DFT results

Q: What does DFT (PBEsol) give for NiZn13 (C2/m)?
A: The compression modulus is 86 GPa.

Q: What does MACE-MPA-0 (machine-learned potential) give for the (100) surface of ZnTa2O6 (P42/mnm) (7.1 Å film)?
A: The surface energy γ is 0.84 J/m^2.

Q: What does HSE06 hybrid DFT give for the (100) surface plane of YScGa (P4/nmm) (film thickness 6.4 Å)?
A: The computed bandgap energy is 0.00 eV.

Q: What does SCAN+rVV10 give for the (11-20) surface plane of Rh3Zn2Sb (P-3m1) (film thickness 4.3 Å)?
A: The workfunction is 4.77 eV.

Task: estimate the HSE06 hybrid DFT result for BiAs7Se12 (Pm).
Answer: mass per unit volume 5.105 g cm⁻³, average nearest-neighbour interatomic distance 2.441 Å, length of lattice vector a 11.30 Å, b-axis length 3.750 Å, lattice parameter c 12.91 Å and ∠(a, c) of the conventional cell 90.49 °

Task: estimate the DFT (PBEsol) result for a (11-20) film of Sc4PdZnGa2 (about 9 Å thick ({110} on the underlying cubic axes), with Sn for the outermost Ga).
Answer: average nearest-neighbour interatomic distance 2.803 Å, out-of-plane distance between the outermost atoms 7.965 Å and shortest interatomic distance between a substituted site and the remainder of the film 2.891 Å

Q: What does vdW-DF give for V_Cu^{0} (site 1 of 3) in CaCu12 (C2/m) (26-atom supercell)?
A: The density of electronic states g(E) within roughly 0.4 eV on either side of the Fermi level is 0.300 states/eV per atom.

Task: estimate the r2SCAN meta-GGA result for Ni_Ir in Ti5TaIr2 (P-4m2) (on 1 of 8 sublattice sites).
Answer: length of lattice vector a 5.008 Å, lattice parameter c 5.016 Å, mean dopant-site bond length (CN = 12) 2.795 Å and relative change in volume per atom -0.501 %

Task: estimate the DFT (PBEsol) result for C_Se in NaCl-type SnSe (on 1 of 27 sublattice sites).
Answer: length of lattice vector a 5.893 Å, mean dopant-site bond length (CN = 6) 2.534 Å and relative change in volume per atom -1.984 %

Task: estimate the WC result for Ti8Ni2CuAg (I4/mmm).
Answer: density of electronic states g(E) within roughly 0.4 eV on either side of the Fermi level 0.783 states/eV per atom

Q: What does MACE-MPA-0 (machine-learned potential) give for Sc2GeO5 (C2/c)?
A: The compression modulus is 137 GPa.

Task: estimate the DFT (PBEsol) result for V substituting for W in WCr (Pm-3m) (25% V).
Answer: density of electronic states g(E) within roughly 0.4 eV on either side of the Fermi level 0.575 states/eV per atom

Q: What does BEEF-vdW give for Cr substituting for Ni (site 1 of 2) in Ni3GeS4 (I-42m) (1 in 12)?
A: The density of electronic states g(E) within roughly 0.4 eV on either side of the Fermi level is 0.757 states/eV per atom, the near-E_F spin polarization is 6.22 % and the max. atomic spin moment m_s is 2.691 μB.

Task: estimate the DFT (PBEsol) result for the (010) surface plane of HfMoN2 (Pnma) (film thickness 4.5 Å).
Answer: surface energy γ 2.55 J/m^2

Task: estimate the DFT-LDA result for a thin (100)-oriented layer of AuIn8Bi2 (~8 Å thick, indexed on the ordered crystal's axes, outermost In replaced by Ag) (remark: doubtful).
Answer: density of electronic states g(E) within roughly 0.2 eV on either side of the Fermi level 0.475 states/eV per atom

Q: What does HSE06 hybrid DFT give for Ti3GaC (P4/mbm) (remark: doubtful: it includes the strain energy of another functional's geometry)?
A: The formation energy from the elements is -0.73 eV atom⁻¹.

Q: What does r2SCAN meta-GGA give for the (10-10) surface of Rh2Al3 (P-3m1) (10.8 Å film)?
A: The average nearest-neighbour interatomic distance is 2.466 Å, the slab thickness d between the centres of the outermost atoms is 9.502 Å and the shortest interatomic distance is 2.430 Å.

Q: What does HSE06 hybrid DFT give for the (001) surface of AuAgSn2 (P21/m) (7.0 Å film) (remark: doubtful: it includes the strain energy of another functional's geometry)?
A: The surface energy γ is 0.41 J/m^2.

Task: estimate the M05 result for Sc substituting for Sr in SrO2 (Cmcm) (1 in 16).
Answer: computed electronic gap between occupied and empty levels 3.622 eV, net magnetic moment of the simulation cell (spin only) 1 μB and max. atomic spin moment m_s 0.705 μB

Task: estimate the r2SCAN+SOC result for Ge_Si in Ir2Si (Pnma) (on 1 of 8 sublattice sites) (remark: doubtful: it includes the strain energy of another functional's geometry).
Answer: energy of substitution 1.25 eV

Task: estimate the DFT-LDA result for the (0001) surface of BaPb3 (R-3m) (14.2 Å film).
Answer: workfunction 3.48 eV

Q: What does SOGGA give for the (10-10) surface plane of Pd2NiTe6 (P-31m) (film thickness 6.0 Å)?
A: The density of electronic states g(E) within roughly 0.2 eV on either side of the Fermi level is 0.565 states/eV per atom.

Q: What does PET-OMat-S (machine-learned potential) give for Hf8Si (I4/mmm)?
A: The lowest optical-branch frequency at the BZ center (negative for an imaginary mode) is 68.94 cm⁻¹.

Task: estimate the r2SCAN+SOC result for Rh5Al (Cmmm).
Answer: density of electronic states g(E) within roughly 0.2 eV on either side of the Fermi level 1.074 states/eV per atom